Computed values

Pt6Ag2Zn in Fmmm, #69 | M11-L | DOS within ~0.2 eV of EF: 0.414 states/eV per atom
Zr3AlN in Cmcm, #63, +3% uniaxial strain along [010] | DFT-r2SCAN | DOS within ~0.2 eV of EF: 0.551 states/eV per atom | E_strained − E_unstrained: 8.038 meV/atom | uniaxial stress (tension positive): 4.671 GPa
UCoGa5 in P4/mmm, #123 | r²SCAN+SOC | DOS within ~0.2 eV of EF: 0.663 states/eV per atom
RaIrNiSe6 in P312, #149, on the lattice of RaIrPtSe6 | DFT-HSE06 | DOS within ~0.2 eV of EF: 0.340 states/eV per atom
CoSn4 in P4/nbm, #125, -0.5% biaxial strain in the (001) plane | DFT-r2SCAN (remark: doubtful) | DOS within ~0.2 eV of EF: 0.463 states/eV per atom
IrGa in R-3m, #166 | DFT-HSE06 | DOS within ~0.2 eV of EF: 0.448 states/eV per atom | Fermi-surface average of vF: 8.432 10⁵ m/s
V in Im-3m, #229, -1% biaxial strain in the (111) plane | DFT-PBEsol | DOS within ~0.2 eV of EF: 1.740 states/eV per atom | Fermi-surface average of vF: 4.043 10⁵ m/s | E_strained − E_unstrained: 0.372 meV/atom | average in-plane stress (σxx + σyy)/2 (tensile > 0): -1.121 GPa
Pd7Cu in I4/mmm | DFT-PBEsol | DOS within ~0.2 eV of EF: 1.514 states/eV per atom | shear modulus (VRH average): 60.13 GPa | modulus of elasticity (Hill average): 164.0 GPa | elastic constant C11: 248.1 GPa | elastic constant C12: 177.9 GPa | elastic constant C13: 176.6 GPa